Simulation summary

compound	case	theory	quadrupole coupling eQVzz/h of ⁶⁹Ga [MHz]	field-gradient asymmetry η	net spin on the atom (in its Voronoi cell) [electrons]	net s spin on the atom (in its PAW sphere) [electrons]	net p spin on the atom (in its PAW sphere) [electrons]	net d spin on the atom (in its PAW sphere) [electrons]
hexagonal gallium mononitride	complex of gallium-site aluminum and gallium-site manganese, charge +1, spin 3/2, about C1 symmetry, nucleus: Ga with 4 N at 1.93 to 1.95 Å, 3.24 Å from the atom with the most spin	HSE	7.84	0.54	0.013	0.004	0.008	0.003